Computed values

| formula | case | theory | remark | result |
|---|---|---|---|---|
| free-standing Hf0.5Zr0.5O2 slab (parent phase: non-polar orthorhombic Pbcn, orientation: (011), cation layers: 8) | cations ordered in alternating Hf and Zr planes, 2 H2O added to each face of the 38 Å² surface cell, Miller indices for a 4.9 × 5.7 × 5.2 Å cell | r²SCAN on r²SCAN+rVV10 geometries | not checked against measurements; it may have no barrier to the lower form; sensitive to the arrangement of H; only metastable | unsigned vacuum potential jump ΔV_vac between opposite faces 0.12 eV |
| unsupported (0001) film of hexagonal (P-3m1) La2O3, 4 cation layers thick | Miller indices referred to a 3.9 × 3.9 × 6.1 Å cell, 2×2 surface cell, 3 HF adsorbed per 53 Å² cell on each surface | r²SCAN+rVV10 | not checked against measurements; the film left that phase as it relaxed, and what it became depends on the search; the phase may yet survive in DFT; sensitive to the arrangement of H | unsigned vacuum potential jump ΔV_vac between opposite faces 0.00 eV |
| vacuum-separated ZrO2 (001) slab containing 6 cation planes and constructed from the antipolar orthorhombic structure (space group Pbca) | Miller indices referred to a 10.1 × 5.3 × 5.1 Å cell, NH substituted for O, 2 per 53 Å² surface cell on each side | LDA on r²SCAN+rVV10 geometries | not checked against measurements; sensitive to the arrangement of H | unsigned vacuum potential jump ΔV_vac between opposite faces 0.00 eV |
| free-standing α-PbO2-type (Pbcn) TiO2(100) slab with 6 cation layers | indexed with a = 4.5 Å, b = 5.5 Å, c = 4.9 Å, coverage of 3 H2O per 27 Å² on each surface | r²SCAN+rVV10 | not checked against measurements; some molecules are loosely bound and turn easily; sensitive to the arrangement of H | unsigned vacuum potential jump ΔV_vac between opposite faces 0.02 eV; IE shift vs. bare film (from bulk Ev, avg. of both faces) -0.84 eV |
| (110)-cut slab of B1-ZnO (Fm-3m) with 10 cationic layers and vacuum on both sides | 2×2 supercell, 5 H2O adsorbed on each surface per 51 Å² cell | r²SCAN+rVV10 | not checked against measurements; some molecules are loosely bound and turn easily; sensitive to the arrangement of H | unsigned vacuum potential jump ΔV_vac between opposite faces 0.01 eV; IE shift vs. bare film (from bulk Ev, avg. of both faces) -0.31 eV |
| a free-standing (100) film of 8 cation layers cut from rock salt (Fm-3m) GaN | 2×2 cell, with 3 H2O taken up on each face per 36 Å² cell | LDA on r²SCAN+rVV10 geometries | not checked against measurements; it may have no barrier to the lower form; sensitive to the arrangement of H; only metastable | unsigned vacuum potential jump ΔV_vac between opposite faces 0.01 eV |